A Zn vacancy in MgZnTeSe (space group R3m, #160) was studied in r2SCAN+rVV10 with HSE06 band edges (remark: further charges may be stable), where its E(-/2-) - E_VBM equals 1.14 eV and its E_CBM - E(-/2-) equals 1.40 eV.
Substitutional F on the S site in Cu6Zn3As4S12 (space group R3, #146) (site 9b at 0.11 0.36 0.74) was studied in HSE06, where its E(0/-) - E_VBM equals 0.83 eV, its E_CBM - E(0/-) equals 0.80 eV, its E(-/3-) - E_VBM equals 1.45 eV and its E_CBM - E(-/3-) equals 0.18 eV.
Sc on Hf's site next to a vacancy of O in monoclinic HfO2 (space group P21/c) was studied in HSE06 (remark: the host may rearrange around Sc_Hf(+1)), where its binding energy of the complex for Fermi level at the host's own trapped hole's level (positive means attraction) equals 0.42 eV.
An O vacancy in powellite (CaMoO4) was studied in r2SCAN with HSE06 band edges (remark: further charges may be stable), where its number of unpaired electrons (q = +2) equals 0.00, its number of unpaired electrons (q = +1) equals 1 and its number of unpaired electrons (q = 0) equals 0.00.
the La2Sb (101) surface (space group I4/mmm, #139) (La-terminated, with Sb beneath) was studied in r2SCAN+rVV10, where its workfunction equals 2.89 eV.
the SrZnBi2 (101) surface (space group I4/mmm, #139) (terminated by half a layer of Bi, with Bi and Zn beneath) was studied in r2SCAN+rVV10, where its change in distance of the outermost Bi atoms from the slab midplane on relaxation equals 0.03 Å.
the TlTmS2 (10-110) surface (space group R-3m, #166) (S-terminated, with TlTm beneath, from the bulk band edges) was studied in r2SCAN+rVV10 (remark: 4f levels left out), where its valence band maximum below the vacuum level equals 4.78 eV.
Ti on Si's site in Si2ON2 (space group Cmc21) was studied in r2SCAN with HSE06 band edges, where its zero-phonon transition energy for hole capture by the q = -1 defect equals 4.65 eV, its relaxation energy for hole capture in charge state -1 equals 0.93 eV, its ⟨ħω⟩ (h⁺ capture, initial q = -1) equals 101 meV, its lower bound on the HR factor for hole capture at charge -1 equals 9.2, its classical activation energy for non-radiative capture of a hole by the defect with charge -1 equals 3.70 eV and its luminescence peak if a centre of charge -1 captures a hole radiatively equals 3.72 eV.